First-principles data

compound & space group & method & result \\
\hline
Ga$_{4}$Sb$_{3}$As & Cm, no. 8 & r2SCAN & avg. distance from As to its 4 NNs 2.523 angstrom; avg. distance from Sb to its 4 NNs 2.636 angstrom \\
In$_{10}$N$_{2}$As$_{5}$PSb$_{2}$ & Pm, no. 6 & PBEsol & avg. distance from As to its 4 NNs 2.606 angstrom; avg. distance from P to its 4 NNs 2.549 angstrom \\
CdGeAsP & I2$_{1}$2$_{1}$2$_{1}$, no. 24 & r2SCAN & avg. distance from As to its 4 NNs 2.533 angstrom \\
Ba2Ru2AsPF2 & Imma & r2SCAN & avg. distance from As to its 4 NNs 2.447 angstrom \\
GaIn$_{3}$SbAs$_{3}$ & Pm, no. 6 & PBEsol & avg. distance from As to its 4 NNs 2.623 angstrom; avg. distance from Sb to its 4 NNs 2.762 angstrom \\
Al$_{10}$Ga$_{2}$AsP$_{7}$Sb$_{4}$ & Cm, no. 8 & PBEsol & avg. distance from As to its 4 NNs 2.475 angstrom; avg. distance from P to its 4 NNs 2.416 angstrom \\
Al8P5As3 & Pm & HSE06 & avg. distance from As to its 4 NNs 2.442 angstrom \\
Mg$_{2}$KCsSbAs & Imm2, no. 44 & HSE06 & avg. distance from As to its 4 NNs 2.727 angstrom \\
Al$_{4}$In$_{4}$AsP$_{5}$Sb$_{2}$ & P1, no. 1 & HSE06 & avg. distance from As to its 4 NNs 2.507 angstrom \\
In4Al2P2Sb3As & Pm & r2SCAN & avg. distance from As to its 4 NNs 2.634 angstrom; avg. distance from Sb to its 4 NNs 2.756 angstrom \\
Zn$_{4}$AsP$_{7}$ & P1, no. 1 & r2SCAN & avg. distance from As to its 4 NNs 2.372 angstrom \\
Al$_{4}$GaIn$_{3}$As$_{8}$ & Pm, no. 6 & HSE06 & avg. distance from As to its 4 NNs 2.528 angstrom \\